Calculated properties

Formula	Symmetry	Theory	Lattice mismatch strain on Si(001) (best symmetry-preserving match) [%]	Minimal coincident interface area (MCIA) with Si(001) at 2% tolerance [Å²]	Misfit strain ε on Si(001) (optimal simple match with symmetry preserved) [%]	Strain ε at the optimal simple lattice match with Si(001) [%]
BaSrAlO2(BO3)	P4bm	r²SCAN	1.8	30	1.8	1.8
Ba₃SiO₅	I4/mcm	r²SCAN	5.5	237	5.5	5.5